First-principles data

- thermal ALD, film: NbSi2, starting surface: NbSi2(10-12), Si-terminated, pulse sequence: NbCl5, Si2Cl6, H2, doses: 10 Pa for 2 s then 100 Pa for 10 s then 100 Pa for 10 s, with 5 s purges: a mean-field microkinetic model on RPBE//rev-vdW-DF2 (worse than guessing on published processes) (remark: this model missed its lab check; some by-products' volatility is assumed; saturation is unsure, as dense layers rebuild the surface; no growth of NbSi2; that may be false, as this functional puts deposition too far uphill; not yet steady) net Nb deposition per ALD cycle at 100 °C 0.00 atoms/nm², net Si deposition per ALD cycle at 100 °C 0.00 atoms/nm²